First-principles data

Task: estimate the Stillinger-Weber (force field) result for ordered ZnS0.5Se0.5 (space group P-4m2) (-1.5% axial strain along [100] at fixed cross-section).
Answer: energy relative to the unstrained cell 1.891 meV/atom and uniaxial stress, positive in tension -1.998 GPa

Q: What does DFT (PBE) give for CuGaSe2 (space group P4/mmm)?
A: The density of states within about 0.2 eV of the Fermi level is 0.399 states/eV per atom and the mean Fermi velocity is 7.558 10⁵ m/s.